Calculated properties

[DFT-r2SCAN] hexagonal ReAlB4 [#191]: lowest q = 0 optical phonon frequency ν_opt (minus sign if imaginary) = -82.01 cm^-1
[SevenNet-l3i5 (machine-learned potential)] rhombohedral MgIn2HfO6 [#146]: elastic stiffness constant C44 = 62.18 GPa, ν_VRH = 0.313, vL (polycrystal) = 5.778 km/s, isotropic aggregate VS = 3.013 km/s, Debye temperature (elastic) = 432.9 K
[r²SCAN+D3(BJ)] α-oxygen (O), at p = 1.5 GPa: calculated VBM–CBM gap = 1.9 eV
[BLYP+D3(BJ)] cubic Cs3AuO (cesium auride oxide) [#221] (remark: without LO-TO splitting): ω_max(Γ) = 132 cm^-1
[optPBE-vdW] tetragonal TiIrCu2 [#129]: formation energy per atom = -0.3 eV atom⁻¹
[DFT-HSE06] tetragonal LaCuBi2 [#129]: elastic stiffness constant C44 = 28.80 GPa, ν_VRH = 0.294, vL (polycrystal) = 3.223 km/s, isotropic aggregate VS = 1.742 km/s, Debye temperature (elastic) = 193.7 K
[DFT-HSE06] tetragonal Ta3Cu [#123]: formation energy per atom = 0.1 eV atom⁻¹
[DFT-r2SCAN] rhombohedral Y2Rh3Si [#166]: room-temperature resistivity = 25 μΩ cm